First-principles data

r2SCAN meta-GGA run on monoclinic Mo3CrRh6 intermetallic (space group P2_1/m) finished: mean Bader charge on molybdenum atoms = 0.79 e, mean Bader charge on chromium atoms = 0.81 e, mean Bader charge on rhodium atoms = -0.53 e
r2SCAN+rVV10 run on trigonal CaLaRh intermetallic (space group P3m1) finished: mean Bader charge on calcium atoms = 1.15 e, mean Bader charge on lanthanum atoms = 0.76 e, mean Bader charge on rhodium atoms = -1.91 e
r2SCAN meta-GGA run on Rh7Pt3 (space group C2/m) finished: mean Bader charge on rhodium atoms = 0.12 e, mean Bader charge on platinum atoms = -0.27 e
r2SCAN meta-GGA run on monoclinic VMnPd3 intermetallic (space group C2/c) finished: mean Bader charge on vanadium atoms = 1.10 e, mean Bader charge on manganese atoms = 0.75 e, mean Bader charge on palladium atoms = -0.62 e
r2SCAN meta-GGA run on SrNiZn3 (space group Pm-3m) finished: mean Bader charge on strontium atoms = 1.36 e, mean Bader charge on nickel atoms = -0.73 e, mean Bader charge on zinc atoms = -0.21 e
r2SCAN+U run on trigonal sodium lead molybdenum fluoride (NaPbMoF6) (space group P-31c) finished: mean Bader charge on sodium atoms = 0.90 e, mean Bader charge on lead atoms = 1.66 e, mean Bader charge on molybdenum atoms = 2.16 e, mean Bader charge on fluorine atoms = -0.79 e
r2SCAN+rVV10 run on Ba11InAs9 (space group Iba2) finished: mean Bader charge on barium atoms = 1.27 e, mean Bader charge on indium atoms = 0.44 e, mean Bader charge on arsenic atoms = -1.60 e
r2SCAN+rVV10 run on tetragonal ordered Sr0.75Ca0.25Se (space group P4/mmm) finished: mean Bader charge on strontium atoms = 1.50 e, mean Bader charge on calcium atoms = 1.53 e, mean Bader charge on selenium atoms = -1.50 e